HSE06 + one-dimensional multiphonon theory gives the hydrogen interstitial in ferroelectric orthorhombic hafnium oxide (overall spin moment 1 μB when the defect charge is 0, 0 μB when it is -1, metastable arrangement when it is 0) (remark: one charge is never the lowest (negative U); other routes probably dominate; near or past the s-wave limit, so it only shows fast capture; such values missed their lab check badly, and real capture can be far faster) a direct MPE hole capture cross section at 300 K (initial charge -1) of 7.2e-15 cm², a direct MPE hole capture cross section at 150 K (initial charge -1) of 6.6e-15 cm², a direct MPE hole capture cross section at 450 K (initial charge -1) of 9.4e-15 cm², a hole capture coefficient C_p at 300 K by direct multiphonon capture, initial charge state -1 of 4.5e-08 cm³/s and a thermal activation energy of σ_p near 300 K, hole capture by the defect in charge state -1 of 0.01 eV.